With CCSD(T)//ωB97X-D3(BJ), we obtain for the reaction NbF$_4$(NCO)(g) + e⁻ → NbF$_4$⁺(g) + NCO(g) + 2e⁻ (remark: not checked against measurements) an E$_{th}$ (thermochemical, 0 K) of 12.07 eV.

Calculations on the reaction Zr* + 4 F* + 2 Si(CH3)3(OCH3)(g) → Zr vacancy + ZrF2(OCH3)2(g) + 2 SiF(CH3)3(g) at a top Zr atom (originally bonded to 6 F) on amorphous form of ZrF$_4$ (1.39 nm² cell) with ωB97M-V//r2SCAN+rVV10 (remark: r2SCAN+rVV10 missed its lab check on which materials etch; one site of one small amorphous model) yield an overall energy of reaction per atom etched of 2.73 eV.

With HSE, we obtain for P_Cl defect in a free-standing BiOCl monolayer (remark: the same atoms are lower as another defect; such sites, shapes and spins missed their lab check) a net magnetic moment from spin at q = -1 of 1 Bohr magnetons, a nearest-neighbour P–Bi distance in charge state -1 of 2.84 angstrom, a Bader charge of the P atom in charge state -1 of -0.76 e, a net magnetic moment from spin at q = -2 of 0.0 Bohr magnetons, a nearest-neighbour P–Bi distance in charge state -2 of 2.79 angstrom and a Bader charge of the P atom in charge state -2 of -1.01 e.

Calculations on an O atom (bonded to 3 Ga at 1.85 to 2.02 Å) in amorphous In-Ga oxide (In:Ga = 2:1) (defect-free, quenched sample 3) with r2SCAN with semicore states (remark: such values missed their lab check; a learned potential made the glass) yield a ¹⁷O C_Q of 3.99 MHz.

With HISS, we obtain for a substitutional vanadium impurity at the Ti site in rutile (O$_2$Ti) (net spin 0 μB at charge +1 and 1 μB at charge 0) (remark: depends on the cell's size; the host also self-traps holes; such values missed their lab check) a vertical optical emission energy, defect to valence band, charge 0 before capture of 0.40 eV and a vertical valence-band-to-defect transition energy, initial charge +1 of 3.17 eV.

Calculations on an ordered monolayer of the thiol C7H8S (R-SH → RS* + H*, R = benzyl, H* on a surface anion) on bare monoclinic ZrO2(-111) with optB88-vdW on rev-vdW-DF2 geometries (remark: not checked against measurements; a small difference, which magnifies errors; at one density or more, protons moved, so the layer isn't quite the equation's product) yield a ΔE per added molecule (2.25 → 4.51 molecules/nm², ΔE < 0 favorable) of -1.3 eV.

Calculations on an O atom (bonded to 2 Ga and 1 Zn at 1.82 to 2.12 Å) in a-GaZnO (Ga:Zn = 2:1) (defect-free, quenched sample 5) with r2SCAN with semicore states (remark: such values missed their lab check; a learned potential made the glass; the sign means little, as η is near 1) yield a ¹⁷O C_Q of 4.73 MHz.

With HSE, we obtain for a defect pair of the O vacancy and the Hf vacancy (V$_{O}$–V$_{Hf}$) in monoclinic HfO$_2$ (on the O site with 3 Hf neighbours at a mean 2.08 Å, net spin 1 μB at charge -1 and 0 μB at charge -2) (remark: one charge is never the lowest (negative U); such values missed their lab check) a PL FWHM (0 K, electron capture, initial charge -1) of 0.59 eV.

With r²SCAN, we obtain for Si_C near the 4H-SiC(0001)/Al$_2$O$_3$ interface (0.5 Å into the 4H-SiC from interface 2, the C face, (000-1), of 4H-SiC against Al2O3, at a site bonded to 1 O + 3 Si, Fermi level at the VBM of 4H-SiC, against Si and graphite) (remark: one site in one model; involves a charge that breaks a bond of the interface's own; not checked against measurements) an E$_{form}$(q = -2) of 3.09 eV.

Calculations on interstitial hydrogen in amorphous indium magnesium oxide (In:Mg = 5:1) (145-atom sample no. 5) with HISS + transition-state theory with r2SCAN prefactors (remark: a learned potential made the glass; the activation energy is too high, to judge by measurements on In-Ga-Zn oxides) yield a defect diffusivity at 100 °C in charge state +1, as log10(D in cm²/s) of -16.7, a defect diffusivity at 200 °C in charge state +1, as log10(D in cm²/s) of -13.7, a defect diffusivity at 300 °C in charge state +1, as log10(D in cm²/s) of -11.7 and a defect diffusivity at 400 °C in charge state +1, as log10(D in cm²/s) of -10.3.

With RPBE//r2SCAN+rVV10, we obtain for the etch step (*Ge)(*Si)(*SiCl)SiCl + Cl(g) → (*Si)(*SiCl)SiCl2 + *Ge• (Cl• breaking the Si-Ge back bond, from the Si side; Ge in place of one of the site's Si neighbours) on Cl-terminated Si(100)-(2×1), one Cl per dimer atom (1.18 nm² cell) (remark: r2SCAN+rVV10 missed its lab check on barriers; its electronic state is in doubt; other bonds change too; semilocal DFT tends to lower or remove radicals' barriers; the etchant has already bound at the start; the path was followed in a higher electronic state; the saddle covers only part of the step; the saddle may be that of another motion) a barrier height for the reverse reaction of 1.03 eV.

With RPBE//r2SCAN+rVV10, we obtain for the etch step F2(g) → F (on a further Ge and a further Si) + F (on the site's neighbour Si), with the surface's Ge-Si parted (the first reaction of F2 near the Ge-Si back bond of (*Ge)(*Si)(*SiF)GeF) on Si0.5Ge0.5(100)-(2×1), with one F on each dimer atom (at a site with one Ge that starts bonded to F at 1.75, Si at 2.40, Si at 2.47 and Ge at 2.44 Å, 1.22 nm² cell) (remark: r2SCAN+rVV10 missed its lab check on barriers; another bond may react more easily; one random arrangement of the alloy; the saddle may be that of another motion) an intrinsic activation barrier (referenced to the adsorbed reactants) of -0.08 eV, an E(TS) − E(separated reactants) of 0.11 eV, a backward barrier of 5.87 eV and an effective activation energy E$_a$,eff (greatest rise from any state to any later state) of 0.19 eV.